We ran HISS on a substitutional Tc impurity at the Hf site in monoclinic HfO2 (total spin moment of 1 μB in the +2 charge state and 2 μB in the +1 charge state) and found that its mass-weighted displacement ΔQ between the charge states (+2/+1) is 2.32 amu^½ Å and its largest displacement of an atom between the charge states (+2/+1) is 0.12 Å.